Formula & System & Theory & Mean net Bader charge of Ta [e] & Mean net Bader charge of Zr [e] & Mean net Bader charge of Ca [e] & Mean net Bader charge of O [e] \\
\hline
tetragonal ZrO$_{2}$:Ca,Ta (P42/nmc, 3.12% Ca and 6.25% Ta relative to all cations) & stress-free, one quasi-random Zr29Ta2CaO64 cell & r²SCAN+rVV10 & 3.00 & 2.70 & 1.59 & -1.34 \\